bare Cu(111) slab, reaction Ru(dmbd)(CO)3 → Ru(CO)3* + dmbd* (Ru(dmbd)(CO)3 = tricarbonyl(2,3-dimethylbutadiene)ruthenium) at a full inhibitor layer of butylphosphonic acid (bound by BuPO3H2 → PC4H10O3* + ½ H2; 5.4 per nm²), less one molecule per cell,, slab cell with a surface area of 1.48 nm²
functional: optB88-vdW//r2SCAN+rVV10
remark: not checked against measurements; a surface atom is drawn up, over an unknown barrier; from a constrained structure, not a true saddle; the inhibitors move aside, over an unknown barrier; the reference layer relaxed to a lower form
ΔETS (vs. separated reactants): 2.69 eV
surface reaction barrier starting from the adsorbed state: 3.33 eV

β-Si₃N₄(0001) with 6.0 OH/nm² and 6.0 NH/nm², reaction O-[C4H12NSi]* + Ru(EtCp)2 → O-Ru(EtCp)* + [C4H12NSi]EtCp (Ru(EtCp)2 = bis(ethylcyclopentadienyl)ruthenium) at a full inhibitor layer of bis(dimethylamino)dimethylsilane (bound by SiMe2(NMe2)2 + H* → SiC4H12N* + C2H7N; 2.0 per nm²), slab cell with a surface area of 1.50 nm²
functional: r2SCAN+rVV10
remark: not checked against measurements; from a constrained structure, not a true saddle; the slab has a lower form
ΔETS (vs. separated reactants): 7.79 eV
surface reaction barrier starting from the adsorbed state: 8.38 eV

bare W(110) slab, reaction HfCp(NMe2)3 → C11H22HfN3* + H* (by C-H scission; HfCp(NMe2)3 = (cyclopentadienyl)tris(dimethylamido)hafnium) at a full inhibitor layer of hexanethiol (bound by HexSH → C6H13S* + ½ H2; 6.1 per nm²), less one molecule per cell,, slab cell with a surface area of 1.48 nm²
functional: rev-vdW-DF2//r2SCAN+rVV10
remark: not checked against measurements; from a constrained structure, not a true saddle; the inhibitors move aside, over an unknown barrier; the reference layer relaxed to a lower form
ΔETS (vs. separated reactants): 5.43 eV
surface reaction barrier starting from the adsorbed state: 6.11 eV
transition-state destabilization by the inhibitor (positive if raised), inhibited minus uninhibited surface at their respective best sites: 8.10 eV

amorphous SiO2 with 4.1 OH per nm², reaction O-H* + MoO2Cl2 → O-MoO2Cl* + HCl at a full inhibitor layer of hexamethyldisilazane (bound by SiMe3(NHSiMe3) + H* → SiC3H9* + SiC3H11N; 2.8 per nm²), 1.45 nm² cell
functional: rev-vdW-DF2//r2SCAN+rVV10
remark: not checked against measurements; one patch of a glass that a learned potential made; the slab has a lower form
ΔETS (vs. separated reactants): 0.99 eV
surface reaction barrier starting from the adsorbed state: 1.32 eV
ΔE_rxn (separated reactants → adsorbed products): 0.34 eV
overall energy change of reaction from isolated reactants to isolated products: 0.50 eV

bare Mo(110), reaction [CH3S]* + Mo(CO)6 → [CH3S]Mo(CO)5* + CO at a full inhibitor layer of methanethiol (bound by MeSH → CH3S* + ½ H2; 7.8 per nm²), less one molecule per cell,, 1.54 nm² cell
functional: optB88-vdW//r2SCAN+rVV10
remark: not checked against measurements; the top may be a constrained point on the way into the layer
ΔETS (vs. separated reactants): 0.53 eV

amorphous HfO2 with 6.7 OH per nm², reaction [C5H7O2]* + HfCp(NMe2)3 → NMe2* + [C5H7O2]Hf(C5H5)(NMe2)2* (HfCp(NMe2)3 = (cyclopentadienyl)tris(dimethylamido)hafnium) at a full inhibitor layer of acetylacetone (enol) (bound by Hacac + OH* → C5H7O2* + H2O; 3.3 per nm²), 1.19 nm² cell
functional: optB88-vdW//r2SCAN+rVV10
remark: not checked against measurements; a higher saddle may lie on the way; from a constrained structure, not a true saddle; one patch of a glass that a learned potential made
ΔETS (vs. separated reactants): 1.21 eV
surface reaction barrier starting from the adsorbed state: 2.20 eV

amorphous SiCN:H dielectric whose H atomic fraction is 39% (represented by Si₃₆N₂₂C₂₈H₅₄), reaction Si-N + CH3OH → Si-OCH3 + H-N of one molecule with one Si-N bond, one 1.79 Å bond screened for low product energy, nearest neighbours 4 N for the attacked Si and 3 Si for the leaving N, whose remaining bonds lie 112° and 127° from this one
functional: PBE0-D3(BJ) on r2SCAN+rVV10 geometries
remark: barely checked against measurements; the glass is a bond-switching model; probably about 0.2 eV too low, to judge by coupled cluster on molecules
transition state energy ETS (referenced to the free gas and pristine glass): 3.30 eV
barrier to reaction from the molecule's energetically most favourable state beside the bond: 3.80 eV

bare Co(0001) slab, reaction MoCl5 → MoCl4* + Cl* at a full inhibitor layer of acetylacetone (enol) (bound by Hacac → C5H7O2* + ½ H2; 2.7 per nm²), slab cell with a surface area of 1.47 nm²
functional: rev-vdW-DF2//r2SCAN+rVV10
remark: not checked against measurements; the top may be a constrained point on the way into the layer
ΔETS (vs. separated reactants): -0.68 eV